Zr-Pt compound ZrPt₈ in I4/mmm, No. 139; GFN1-xTB (tight binding); atomic volume: 18 Å³ per atom
sulfur in P1̄, No. 2, under 1 GPa; HSE12s; computed minimum vertical band gap: 3.229 eV
palladium silver sulfide Pd₂AgS₄ in P2/m, No. 10; vdW-DF3-opt1; computed bandgap: 0.0 eV
beryllium cadmium mercury sulfide BeCdHgS₃ in P3m1, No. 156; r²SCAN; electron band mass: 0.16 mₑ
W-Nb-Pt compound WNb₂Pt in Amm2, No. 38; r²SCAN; crystallographic density Dx: 14.04 g/cm3; avg. NN distance rNN: 2.756 angstrom; cell parameter a: 4.351 angstrom; lattice parameter b: 8.858 angstrom; cell length c: 6.932 angstrom; average nearest-neighbor distance at the 12-coordinate Nb site: 2.904 angstrom
cesium tantalum chloride CsTaCl₃ in P6₃/mmc, No. 194; r²SCAN (remark: doubtful: the cells may be in different spin or electronic states, so their differences needn't come from the stated change); atomic volume: 28 Å³ per atom
Pb₄GeTe₅ in R3̄m, No. 166; r²SCAN; bulk modulus K: 44 GPa
La-Ni-Pt-Ga compound LaNi₃PtGa₆ in Amm2, No. 38; HSE; atomic volume: 16 Å³ per atom
Zr3Nb3Ir2 in Pmm2; r²SCAN; electronic density of states near the Fermi level (within about 0.2 eV): 0.816 states/eV per atom
C10H8I2N2Ni in C2/c, on the lattice of C10H8I2N2Pt; TASK; computed bandgap: 1.5 eV
Ir-Rh-Ni-Al compound IrRhNi₂Al₄ in R3̄m, No. 166; AM05; electronic density of states near the Fermi level (within about 0.2 eV): 0.560 states/eV per atom
Mn-Au-Al compound MnAu₃Al in P2₁/m, No. 11; HSE; computed bandgap: 0.0 eV